In-Ga-O in the amorphous phase (In:Ga at. ratio 1:5), In atom (neighbours O at 2.09, 2.11, 2.17, 2.18 and 2.24 Å; nearest metal Ga at 3.10 Å; 2.15 Å from the defect) at an O vacancy (charge +1; the missing O was bonded to 1 In and 2 Ga; nearest metals Ga at 1.8 Å, Ga at 2.0 Å, In at 2.1 Å, Ga at 3.6 Å and Ga at 3.6 Å) / HSE06 on r²SCAN geometries (remark: not checked against measurements; a learned potential made the glass; this method's Ga and In couplings were 30 to 70% too small in two measured radicals; the isotropic part lacks core polarization; this form is never the stable one in HSE06) / isotropic hyperfine parameter a for In-115: 558 MHz / smallest-magnitude eigenvalue of the In-115 hyperfine matrix: 531 MHz / principal ¹¹⁵In hyperfine coupling constant of intermediate magnitude: 534 MHz / ¹¹⁵In A-tensor principal value (largest by absolute value): 608 MHz
CH3N adsorbate on the mixed molybdenum/nitrogen termination of beta-Mo2N(001) / r²SCAN+rVV10//rev-vdW-DF2 (remark: the same calculation in rev-vdW-DF2 missed its lab check) / ΔE_f (vs. CH4(g), NH3(g), H2(g)): 0.27 eV
splitting of surface-bound HCl into adsorbed chlorine and hydrogen atoms on Rh(111) / harmonic transition-state theory on optB88-vdW//rev-vdW-DF2 (remark: the same calculation in rev-vdW-DF2 missed its lab check on barriers; no saddle was found on the path) / log10 of the reverse rate coefficient in s⁻¹ per surface site at 300 °C, for unit coverages of the reacting species: 2.4 / log₁₀ of the surface reaction probability per collision from the gas phase at 300 °C: 0.0
H at an interstitial site in low-density amorphous InGaZnO4, ρ = 4.75 g cm⁻³, 168-atom sample no. 2, Fermi level at the conduction band minimum, against ½H2 / HSE06 (relaxed in HSE06) (remark: a learned potential made the glass; the activation energy is too high, to judge by measurements) / E_f + E_m (lowest formation energy, long-range migration barrier), q = +1: 0.76 eV
monoclinic HfO2, Si–O defect pair (Si_Hf–O_i), charge +1, at a 3-fold site of O, C1 symmetry, local vibrational mode: the only one, mainly a stretch of O-O / r2SCAN meta-GGA (remark: its lab check passed, but had no case like this) / change in harmonic vibrational frequency upon ¹⁸O labeling of the ¹⁶O atom of the defect: -29.1 cm-1 / harmonic mode shift Δν upon ¹⁸O labeling of one ¹⁶O site 1.35 Å away from the defect O: -28.8 cm-1
the gas-phase dissociation Ga(NCO) → Ga + NCO / r²SCAN-D4//ωB97X-D3(BJ) (remark: not checked against measurements) / bond dissociation energy at 0 K: 4.57 eV
Ir(111)-(2×2) with 0.25 ML of O in fcc sites, C atom (in CH3AlCl; bonded to 3 H and Al, and to Ir of the surface) of reacted AlMe2Cl (split into CH3AlCl (on Ir and O) and CH3 (on O)), coverage 0.98 per nm² / RPBE ΔSCF on r²SCAN+rVV10 geometries (remark: not checked against measurements; other products may be lower) / ΔBE(C 1s) vs. C bonded to 3 H and Al in AlMe2Cl(g) (adsorbate-free surface work function added): -0.78 eV
wurtzite ZnO, C dopant on an O site (C_O), charge 0, spin 1, about C1 symmetry, nucleus: O with 4 Zn at 1.97 to 1.98 Å, 3.19 Å from the atom with the most spin / PBEsol on HSE06 geometries / isotropic ¹⁷O hyperfine constant A_iso: -7.90 MHz / electron–nuclear dipolar coupling constant T for ¹⁷O (A∥ = A_iso + 2T): -4.28 MHz / ¹⁷O quadrupole coupling constant: -0.48 MHz / Voronoi spin population of the atom: 0.052 electrons